DFT results

Q: What does r2SCANh give for Ge8Si15CS48 [P1, triclinic]?
A: The volume is 22.4 Å³ per atom.

Task: estimate the DFT-r2SCAN result for the helium interstitial (He_{i}) in LaCuSn intermetallic [P63/mmc, hexagonal].
Answer: binding energy of one added He atom -1.16 eV, volume that one added He atom takes up -1.1 Å³ and change of the cell's net moment with one He atom added 0.00 μB

Q: What does DFT-HSE06 give for Ga5As3Se3 [Pmm2]?
A: The calculated least direct gap is 1.41 eV and the calculated band gap with spin-orbit coupling is 1.38 eV.
Experiment gives Ga2.5As1.5Se1.5 (alloy, sphalerite, F-43m) a band gap of 1.6 eV (conductivity and Hall vs temperature).

Q: What does DFT-r2SCAN give for a neutral missing sulfur atom (v_{S}) in skutterudite Ge3Ir2S3?
A: The change of the net moment by a vacancy is 0.00 μB.

Q: What does r2SCAN+rVV10 give for the potassium copper hafnium telluride KCuHfTe3 [Cmcm, orthorhombic]?
A: The bulk modulus is 32 GPa.

Task: estimate the DFT-r2SCAN result for LiPd2Cu intermetallic [P4/mmm, tetragonal].
Answer: shear modulus 45 GPa and Young's modulus 121 GPa

Task: estimate the DFT-r2SCAN result for the gallium vanadium nitride Ga35VN36 [P3m1, trigonal] (remark: the magnetic order is undecided).
Answer: magnetic moment 0.03 μB per atom

Task: estimate the DFT-r2SCAN result for the (201) surface of Cu4Al [P213].
Answer: work function 4.48 eV